DFT results

* MnRhCl6 [C2], sheet, 1 layer: MS-PBEl (remark: doubtful: it includes the strain energy of another functional's geometry) enthalpy of formation -0.8 eV per atom
* UPd2Ge2 [I4/mmm], (100) slab, 4.1 Å thick: r2SCAN (remark: not the ground state) theoretical bandgap 0.0 eV
* Cd2Pt2SiGe [Pmc21]: PET-OMAD-S (machine-learned potential) (remark: doubtful: it relaxed to a cell whose proportions differ from the given one's by over 8%) bulk elastic modulus 126 GPa
* Cd2HgO3 [R-3m], (11-20) slab, 3.4 Å thick: HISS+SOC theoretical direct gap E_g,dir 3.306 eV
* TiAlNb2C4 [C2/m], (010) slab, 6.2 Å thick: PBEsol surface energy γ 3.4 J/m^2
* Y2Ir3Ga [P63/mmc]: PBEsol mean density of states in a window of roughly ±0.4 eV centred on E_F 0.635 states/eV per atom, isotropic shear modulus μ (Hill approximation) 73.90 GPa, E_VRH 195.0 GPa, elastic stiffness c11 316.5 GPa, elastic stiffness c12 114.1 GPa, elastic stiffness c13 117.0 GPa
* copper niobate, slab cut parallel to the (100) plane, slab thickness of about 11 Å, surface indexed in the ordered cell: HISS (remark: not the ground state) ionization potential 7.9 eV
* Ta2Co6B [Fm-3m], (111) slab, 12.7 Å thick: PBEsol mean density of states in a window of roughly ±0.2 eV centred on E_F 0.627 states/eV per atom, electron spin polarization in an energy window around E_F -46.53 %, largest atomic spin magnetic moment 0.328 Bohr magnetons
* TaMoS3Te [Pm], Cl substituting for S (site 1 of 6), 1 in 12: HSE06+D3(BJ) mean density of states in a window of roughly ±0.4 eV centred on E_F 0.282 states/eV per atom
* Cd3Zn3Se5Te [Cm], V_Cd^{×} defect (site 2 of 3), pure-element reservoirs, 36-atom supercell: PBEsol defect formation enthalpy ΔH_f 2.9 eV
* SrCa2Zn2 [I4/mmm], (100) surface, 9.8 Å film: r2SCAN average nearest-neighbor distance 2.881 angstrom, separation of the film's two opposite outermost atomic planes 7.832 angstrom, shortest interatomic contact 2.395 angstrom
* Zr3RhNi2Ga3 [P-62m], (10-10) slab, 12.0 Å thick: r2SCAN average nearest-neighbor distance 2.560 angstrom, separation of the film's two opposite outermost atomic planes 10.51 angstrom, shortest interatomic contact 2.497 angstrom
* Ta4Co3IrGe4 [R3m]: HSE06 (remark: doubtful: it includes the strain energy of another functional's geometry) enthalpy of mixing ΔH_mix from the P-43m end members TaCoGe and TaIrGe 14.36 meV per atom
* In3AlP2Sb2 [Pm], Sn_In defect (site 3 of 3), 1 out of 12: r2SCAN cell parameter a 6.055 angstrom, unit-cell parameter b 4.310 angstrom, c-axis lattice parameter 8.785 angstrom, average distance from the dopant site to its 4 nearest neighbors 2.778 angstrom, change in cell volume per atom 0.649 %
* hafnium nitride [P63/mmc], (10-10) slab, 5.4 Å thick: MS-B86bl work function Φ 3.7 eV; vs measured: HfN (Fm-3m): work function = 3.7 eV
* TaVSi [Pnma]: r2SCAN+SOC (remark: doubtful: it includes the strain energy of another functional's geometry) enthalpy of formation -0.7 eV per atom
* TiMoGe4 [Pmn21]: PBEsol optical reflectance for 589 nm light 48.33 %, RI at 589 nm 4.578, extinction coefficient k at 589 nm 2.080, RI at 193 nm 1.530, extinction coefficient k at 193 nm 3.054
* LaCoBC [P4/nmm], C_i^{×} defect, pure-element reservoirs, 32-atom supercell: PBEsol defect formation enthalpy ΔH_f -0.3 eV
* ZnCdS2 [Pm]: HSE06 theoretical bandgap 2.6 eV
* GaAl5As6 [P-4m2], Si_Ga defect, 1 out of 4: PBEsol theoretical maximum bandgap in the neighbourhood of the Fermi energy 1.167 eV, theoretical energy gap between occupied and unoccupied states 0.000 eV
* TaPd3 [P21/m], (001) slab, 9.0 Å thick: LDA mean density of states in a window of roughly ±0.2 eV centred on E_F 0.721 states/eV per atom
* ZrTaCoSi2 [I-4m2]: PBEsol elastic stiffness c13 129.4 GPa, elastic stiffness c33 290.4 GPa, elastic stiffness c44 41.04 GPa, largest atomic spin magnetic moment 1.053 Bohr magnetons, Voigt-Reuss-Hill Poisson ratio ν_VRH 0.359, polycrystalline longitudinal sound velocity 5.436 km/s
* BaGe2As2 [P42mc], Se substituting for As, 1 in 16: LDA (remark: doubtful: it includes the strain energy of another functional's geometry) substitution energy E_sub -0.5 eV
* Hf2PtS5Se [P3m1], As_Se defect, 1 out of 4: r2SCAN+D3(BJ) (remark: doubtful: the moment doesn't fit the electron count, so bands are partly filled on this k-mesh) total magnetic moment per cell 0.752 Bohr magnetons, largest atomic spin magnetic moment 0.148 Bohr magnetons